{"compound": "amorphous SiO2 with 4.1 OH per nm²", "system": "reaction O-H* + O-SnMe(NMe2)2* → (O)2SnMe(NMe2)* + HNMe2 (later ligand exchange; following O-H* + SnMe(NMe2)3 → O-SnMe(NMe2)2* + HNMe2; the grafted Sn is bonded to one O of the surface), 1.45 nm² cell", "method": "transition-state theory on rev-vdW-DF2//r2SCAN+rVV10", "remark": "r2SCAN+rVV10 missed its lab check on barriers; a higher saddle may lie on the way; one patch of a glass that a learned potential made; the products lie above the transition state", "log10 of the rate constant of crossing the barrier in s⁻¹ (100 °C)": 7.2, "log10 of the rate constant of crossing the barrier in s⁻¹ (200 °C)": 8.2, "log10 of the rate constant of crossing the barrier in s⁻¹ (300 °C)": 8.9, "log10 of the rate constant of crossing the barrier in s⁻¹ (400 °C)": 9.3}
{"compound": "(0001) surface of β-Si3N4 terminated by NH2 (6.0 nm⁻²) and NH (6.0 nm⁻²)", "system": "etch step (*N)2(*NH)SiF + HF(g) + H2O(g) → (*N)2SiF2···*NH2 + H2O(g) (HF adding across the Si-N back bond (to *NH), with H2O as the proton's relay; biaxially strained by -2%), simulation box with 1.44 nm² in-plane area", "method": "transition-state theory on HSE06-D3(BJ)//r2SCAN+rVV10 with a ωB97M-V cluster correction", "remark": "r2SCAN+rVV10 missed its lab check on barriers; other bonds change too; the products lie above the transition state; this method's largest rise lies between other states", "log10 of the rate constant of crossing the barrier in s⁻¹ (from the adsorbed state, 25 °C)": -12.0, "log10 of the rate constant of crossing the barrier in s⁻¹ (from the adsorbed state, 250 °C)": -1.6, "log10 of the rate constant of crossing the barrier in s⁻¹ (from the adsorbed state, 600 °C)": 3.9}